DFT results

## VMoNi14 in Imm2
PBEsol results
heat of formation: -0.06 eV per atom

## MnCoLi2 in P4/mmm
PBEsol results
heat of formation: 0.34 eV per atom

## Hf2Pt2SSe7 in P3m1
HSE06 results
remark: doubtful: it includes the strain energy of another functional's geometry
heat of formation: -1.03 eV per atom

## GaCdSbTe in R3m, #160
optB88-vdW results
heat of formation: -0.24 eV per atom

## NbGeO4 in I-4, #82
r2SCAN results
remark: doubtful: two programs disagree under PBEsol
heat of formation: -1.96 eV per atom

## Hf5CN4 in R-3m, #166
PBEsol results
heat of formation: -1.79 eV per atom

## Na3SiTe3 in C2/m
SevenNet-0 (machine-learned potential) results
heat of formation: -0.70 eV per atom

## ordered SrSi0.25Ge0.75 in Cm, #8
SevenNet-l3i5 (machine-learned potential) results
heat of formation: -0.59 eV per atom

## Mg6FeGe2 in P-62m, #189
LDA results
remark: doubtful: it includes the strain energy of another functional's geometry
heat of formation: -0.03 eV per atom

## CuScTe2 in R-3m, #166
r2SCAN+rVV10 results
heat of formation: -0.76 eV per atom

## Al2Pt4MnCr in P4mm, #99
MS0 results
remark: doubtful: it includes the strain energy of another functional's geometry
heat of formation: -0.85 eV per atom

## Sn3CuAg8 in P3m1, #156
PBEsol results
heat of formation: 0.11 eV per atom